Simulation summary

When C19 Hf26 Mo4 N13 Ta2 (space group P4/mmm, #123) is calculated with r²SCAN, the V/N is 11.8 Å3/atom.